Simulation summary

Compound & Method & Zirconium-hydrogen distance in the activated complex (bond being broken) [angstrom] & Imaginary frequency of the transition state (magnitude, rigid slab) [cm^-1] & Total net Bader charge of the adsorbed species in the TS geometry [e] & E_ZPE(TS) − E_ZPE(IS) [eV] \\
\hline
reaction ZrHCpCl2* → ZrCpCl2* + H* on Al-terminated D023-ZrAl3(110) & rev-vdW-DF2 & 2.73 & 358 & -1.28 & -0.08 \\